Simulation summary

We ran LAK on r2SCAN geometries on a Zn atom (bonded to 4 O; 3.06 Å from the defect) at an O vacancy holding one H (charge -1; as H on metal; the missing O was bonded to 1 Ga and 3 Zn; nearest metals Zn at 2.0 Å, Ga at 2.0 Å, In at 2.1 Å, Zn at 2.8 Å and Ga at 2.9 Å) in amorphous InGaZnO<sub>4</sub> generated with a cooling rate of 3 K/ps (remark: such values missed their lab check; a learned potential made the glass; metals trap two of the electrons, and in HSE06 such forms are almost never as stable as charge +1) and found that its C_Q (e²qQ/h) of ⁶⁷Zn is 17.3 MHz.